Simulation summary

Calculations on Al$_{3}$Co$_{2}$PdZr$_{3}$ (10-10) (P-62m, hexagonal) (18.0 Å thick layer) with r²SCAN+rVV10 yield a density of states within about 0.2 eV of the Fermi energy of 0.675 states/eV per atom.
With r2SCAN meta-GGA, we obtain for AlFeMnNb (110) (F-43m, cubic) (10.4 Å thick layer) a density of states within about 0.2 eV of the Fermi energy of 0.707 states/eV per atom, a spin polarisation of the electronic states near the Fermi level of -6.51 % and a largest on-site spin moment of 3.300 μ_B.
With GGA-PBEsol, we obtain for Al$_{4}$Co$_{2}$NbRu$_{3}$ (110) (P4mm, tetragonal) (4.2 Å thick layer) a density of states within about 0.2 eV of the Fermi energy of 1.061 states/eV per atom, a spin polarisation of the electronic states near the Fermi level of -24.68 % and a largest on-site spin moment of 1.259 μ_B.
Calculations on Ir$_{3}$Mg$_{2}$Sb (10-10) (P-3m1, trigonal) (3.8 Å thick layer) with r2SCAN meta-GGA yield a density of states within about 0.2 eV of the Fermi energy of 0.927 states/eV per atom.
With r2SCAN meta-GGA, we obtain for PPtTb (11-20) (P-6m2, hexagonal) (4.1 Å thick layer) a density of states within about 0.2 eV of the Fermi energy of 0.655 states/eV per atom, a spin polarisation of the electronic states near the Fermi level of -38.79 % and a largest on-site spin moment of 5.935 μ_B.
With HSE06 hybrid DFT, we obtain for Ni$_{2}$Sc$_{2}$Zn (Immm, orthorhombic) a density of states within about 0.2 eV of the Fermi energy of 0.470 states/eV per atom.
With r²SCAN+SOC, we obtain for the (001) surface of Pd4As (P-421c) (11.3 Å film) a density of states within about 0.2 eV of the Fermi energy of 0.590 states/eV per atom.
With rVV10, we obtain for CuHf$_{3}$ (110) (P4/mmm, tetragonal) (8.8 Å thick layer) (remark: doubtful) a density of states within about 0.2 eV of the Fermi energy of 1.256 states/eV per atom.
Calculations on the (001) surface of Fe2Co (Fmmm) (5.9 Å film) with GGA-PBEsol yield a density of states within about 0.2 eV of the Fermi energy of 1.018 states/eV per atom, a spin polarisation of the electronic states near the Fermi level of -61.85 % and a largest on-site spin moment of 2.645 μ_B.
With GGA-PBEsol, we obtain for HfSbTe (100) (Immm, orthorhombic) (9.6 Å thick layer) a density of states within about 0.2 eV of the Fermi energy of 0.316 states/eV per atom.
Calculations on Mo$_{5}$Sc (010) (Cmmm, orthorhombic) (9.6 Å thick layer) with GGA-PBEsol yield a density of states within about 0.2 eV of the Fermi energy of 1.513 states/eV per atom.
Calculations on C$_{4}$FeSc$_{3}$ (010) (Immm, orthorhombic) (6.5 Å thick layer) with r2SCAN meta-GGA yield a density of states within about 0.2 eV of the Fermi energy of 0.506 states/eV per atom, a spin polarisation of the electronic states near the Fermi level of 1.19 % and a largest on-site spin moment of 2.612 μ_B.
Calculations on AgW$_{7}$ (010) (Cmmm, orthorhombic) (6.6 Å thick layer) with vdW-DF3-opt1 yield a density of states within about 0.2 eV of the Fermi energy of 0.853 states/eV per atom.
Calculations on a slab cut parallel to the (110) plane of Cu$_{2}$LaSbSn (t$_{film}$ ≈ 9 Å, surface ∥ parent {100}_tet, Zn replacing the outermost Cu) with GGA-PBEsol yield a density of states within about 0.2 eV of the Fermi energy of 0.283 states/eV per atom.
Calculations on Mg$_{2}$SrZn$_{2}$ (I4/mmm, tetragonal) with TM yield a density of states within about 0.2 eV of the Fermi energy of 0.611 states/eV per atom.
Calculations on Ag$_{8}$Ga (100) (I4/mmm, tetragonal) (8.5 Å thick layer) with SG4 yield a density of states within about 0.2 eV of the Fermi energy of 0.342 states/eV per atom.
With HISS, we obtain for HfNb$_{2}$O$_{8}$Ti (010) (Imm2, orthorhombic) (10.1 Å thick layer) a density of states within about 0.2 eV of the Fermi energy of 0.295 states/eV per atom.
Calculations on Pt$_{8}$Ta (001) (I4/mmm, tetragonal) (5.9 Å thick layer) with r2SCAN meta-GGA yield a density of states within about 0.2 eV of the Fermi energy of 0.881 states/eV per atom.
With rVV10, we obtain for PdPtSe$_{4}$ (C2/m, monoclinic) a density of states within about 0.2 eV of the Fermi energy of 0.369 states/eV per atom.
With SCAN+rVV10, we obtain for AuCa$_{2}$Pt (010) (P2$_{1}$/m, monoclinic) (8.8 Å thick layer) (remark: doubtful) a density of states within about 0.2 eV of the Fermi energy of 0.401 states/eV per atom.
Calculations on IrB (Pnma) with GGA-PBEsol yield a density of states within about 0.2 eV of the Fermi energy of 0.119 states/eV per atom.
With HSE06 hybrid DFT, we obtain for a slab cut parallel to the (110) plane of InSr$_{4}$Zn (about 8 Å thick, with aluminum in place of the outermost indium) a density of states within about 0.2 eV of the Fermi energy of 0.730 states/eV per atom.
With MS-B86bl, we obtain for K2NiF4-type CoF$_{4}$K$_{2}$ (001) (19.6 Å thick layer) a density of states within about 0.2 eV of the Fermi energy of 0.568 states/eV per atom, a spin polarisation of the electronic states near the Fermi level of -100 % and a largest on-site spin moment of 2.734 μ_B.
Calculations on the (110) surface of Y2ScZn (P4mm) (7.3 Å film) with WC yield a density of states within about 0.2 eV of the Fermi energy of 1.756 states/eV per atom.
Calculations on CuPd$_{2}$Ta (100) (I4/mmm, tetragonal) (3.8 Å thick layer) with r2SCAN meta-GGA yield a density of states within about 0.2 eV of the Fermi energy of 1.231 states/eV per atom.
With r2SCAN meta-GGA, we obtain for a slab cut parallel to the (100) plane of SbVZr (slab thickness of about 8 Å, indexed in the ordered cell, Sb atoms nearest the surface replaced with Bi) (remark: doubtful: the cells may be in different spin or electronic states, so their differences needn't come from the stated change) a density of states within about 0.2 eV of the Fermi energy of 0.537 states/eV per atom.
Calculations on Pt$_{5}$Sc$_{2}$Zn (100) (Pbam, orthorhombic) (8.3 Å thick layer) with r2SCAN meta-GGA yield a density of states within about 0.2 eV of the Fermi energy of 0.351 states/eV per atom.
With rMS-RPBEl, we obtain for Y5AuTe4 (I4/m) a density of states within about 0.2 eV of the Fermi energy of 0.347 states/eV per atom.
Calculations on Cd$_{2}$Ge$_{2}$Sr (100) (I4/mmm, tetragonal) (6.7 Å thick layer) with HISS yield a density of states within about 0.2 eV of the Fermi energy of 0.350 states/eV per atom.
With MS-PBEl, we obtain for the (110) surface of HfPtNiIn (F-43m) (11.3 Å film) a density of states within about 0.2 eV of the Fermi energy of 0.564 states/eV per atom.
Calculations on CrRu$_{3}$ (P6$_{3}$/mmc, hexagonal) with GGA-PBEsol yield a density of states within about 0.2 eV of the Fermi energy of 1.049 states/eV per atom.
With r2SCAN meta-GGA, we obtain for a free-standing 2D crystal of HfTa$_{2}$Te$_{6}$ (C2/m, monoclinic) (number of layers: 1) a density of states within about 0.2 eV of the Fermi energy of 0.606 states/eV per atom.